First-principles data

Task: estimate the transition-state theory on rev-vdW-DF2//r2SCAN+rVV10 (no better than guessing on published processes) result for the initial uptake of (ethylcyclopentadienyl)(pyrrolyl)ruthenium with no inhibitor on amorphous Si3N4 with 4.3 NH2 and 4.3 NH per nm² versus amorphous SiO2 with 4.1 OH per nm² (precursor at 10 Pa) (remark: this method missed its lab check on sticking probabilities; first steps on ideal surfaces, not a film's selectivity; one patch of a glass that a learned potential made; the limits are for a further step that takes 1 s or no time; the slab has a lower form; this approach missed its lab check on selectivity; uptake on SiO2 is rough).
Answer: log₁₀ of uptake rate on Si3N4 over SiO2 (lower limit, 150 °C) -17.1 and upper limit of the common logarithm of the ratio of the uptake rate on Si3N4 to that on SiO2 at 150 °C -10.2